Calculated properties

r²SCAN+rVV10 run on Cu3Ga4Se8 (space group Pm, monoclinic) finished: formation energy per atom = -0.55 eV atom⁻¹
r²SCAN+rVV10 run on RbInTe2 (space group C2/c, monoclinic) finished: formation energy per atom = -0.87 eV atom⁻¹
DFT (r2SCAN) run on ScHf4C5 (space group I4/m) finished: formation energy per atom = -0.96 eV atom⁻¹
r²SCAN+rVV10 run on zinc antimonite (space group Pbcn, orthorhombic) finished: formation energy per atom = -1.47 eV atom⁻¹